Calculated properties

When a (116) slab of tetragonal AlBaNdO4 in #107 is calculated with DFT-r2SCAN, the surface energy is 1.28 J/m².
Measurements on GeMgN2 (Pna21) find a density of 4.41 g/cm³ (X-ray density, X-ray powder diffraction). When tetragonal GeMgN2 in #122 is calculated with DFT-r2SCAN, the density is 4.43 g/cm³, the energy above competing phases is 27 meV/atom and the cohesive energy is 4.50 eV/atom.
When double perovskite Ca2InO6Ta is calculated with DFT-r2SCAN, the density is 6.28 g/cm³, the energy above competing phases is -12 meV/atom and the cohesive energy is 6.12 eV/atom.
When a (010) slab of orthorhombic CdMg4Se5 in #36 is calculated with DFT-r2SCAN, the surface energy is 0.46 J/m².
When hexagonal BCNa in #194 is calculated with DFT-r2SCAN, the bulk modulus is 144 GPa.
We ran DFT-r2SCAN on tetragonal Ga3V4 in #139 and found that its magnetic moment is 0.00 μB per atom.
We ran DFT-r2SCAN on CaIr2O6 in P-31m and found that its highest vibration at Γ, without the longitudinal shift is 672 cm⁻¹, its share of the strongest infrared line in the strength of all is 37 %, its strength of the strongest infrared line is 2112 km/mol per formula unit and its strength per volume of all the infrared lines is 49.60 km/mol per Å³.
We ran r2SCAN+rVV10 on monoclinic AgIn3Mg6 in #11 and found that its mean ε2 of the transitions between bands from 800 to 2500 nm is 57.5, its mean absorption of a small sphere in water from 700 to 1350 nm is 1.91 μm² per μm³ and its mean absorption of a small sphere in water from 400 to 700 nm is 6.3 μm² per μm³.